Calculated properties

We ran transition-state theory on HSE06-D3(BJ)//r2SCAN+rVV10 with a ωB97M-V cluster correction on the reaction O-Al(iBu)2* + NH3 → O-Al(iBu)(NH2)* + isobutane (co-reactant's ligand exchange; following O-H* + Al(iBu)3 → O-Al(iBu)2* + isobutane; the grafted Al is bonded to one O and one OH of the surface) on α-cristobalite SiO2(101) surface with 4.9 single silanol groups/nm² (in-plane supercell area of 1.63 nm²) (remark: r2SCAN+rVV10 missed its lab check on barriers; a barrierless path may exist) and found that its log10 of the gas-surface reaction rate per available site (s⁻¹) at a reactant partial pressure of 1 Torr and 300 °C is 2.8, its log10 of the gas-surface reaction rate per available site (s⁻¹) at a reactant partial pressure of 1 Torr and 400 °C is 2.7, its log10(k/s⁻¹) from the adsorbed state at 100 °C is -0.4, its log10(k/s⁻¹) from the adsorbed state at 200 °C is 2.3, its log10(k/s⁻¹) from the adsorbed state at 300 °C is 4.1 and its log10(k/s⁻¹) from the adsorbed state at 400 °C is 5.4.